Computed values

Calculations on the reaction PH3(g) → PH2* + H* (dissociative adsorption) at the two atoms of the upper terrace's last dimer (bare Si and bare Si) on clean Si(001)-(2×1) terraces separated by rebonded SB steps (4.73 nm² cell) with rev-vdW-DF2//r²SCAN+rVV10 (remark: not checked against measurements; a bare dimer is flat rather than buckled in some state; a structure isn't fully relaxed; other bonds change too; the steps were kept buckled, though a level form with spins is lower in some methods) yield an energy change on going from the separated reactants to the product of -2.02 eV.